DFT results

## MgZnC2N4 (space group R-3m), superlattice period 1 + 1
mBJ results
electron effective mass: 0.92 m_0

## CuGaSnSe4 (space group I-4)
PET-OMat-S (machine-learned potential) results
average volume per atom: 25.9 Å3/atom

## CsSr2F5 (space group I4/mmm)
r2SCAN results
calculated E_g (direct): 6.670 eV

## Ca2Cu3Sb (space group R-3m), at the lattice parameters of Ca2Pd3Sb
PBEsol results
basal-plane resistivity due to electron-phonon scattering at 300 K: 54.24 μΩ cm
phonon-induced electrical resistivity in the c direction at 300 K: 25.96 μΩ cm
e-ph coupling constant: 0.602
300 K electron mean free path: 4.079 nm